Simulation summary

Q: What does DFT-r2SCAN give for the V(O) defect in hafnium(IV) oxide (Pca21, #29) (on the O site with 4 Hf neighbours at a mean 2.18 Å, net spin 1 μB at charge +1 and 0 μB at charge 0, in a metastable form at charge +1) (remark: such barriers missed their lab check, and real ones can be far lower)?
A: The electron capture barrier Eb (classical, CCD, initial charge state q = +1) is 0.25 eV, the Eb (Marcus), electron capture, q = +1 is 0.20 eV, the ΔEb for hole capture, q = 0 (classical, from potential energy curves along the configuration coordinate) is 1.26 eV and the Marcus activation energy for hole capture by the defect in charge state 0 is 1.20 eV.